First-principles data

formula; space group; functional; result
tetragonal Zr2Au; I4/mmm, tetragonal; DFT-r2SCAN; "volume-normalized absorption cross section of a small nanosphere in water (400–700 nm) 13 μm²/μm³; volume-normalized absorption cross section of a small nanosphere in water (700–1350 nm) 4.4 μm²/μm³"
orthorhombic Y4C2F; Imma, orthorhombic; DFT-r2SCAN; "yttrium 4d occupation number per atom 1.8; E_F-referenced center of mass of the occupied Y 4d partial DOS -2.43 eV; carbon 2p occupation number per atom 3.4; E_F-referenced center of mass of the occupied C 2p partial DOS -2.18 eV; fluorine 2p occupation number per atom 5.6; E_F-referenced center of mass of the occupied F 2p partial DOS -8.45 eV"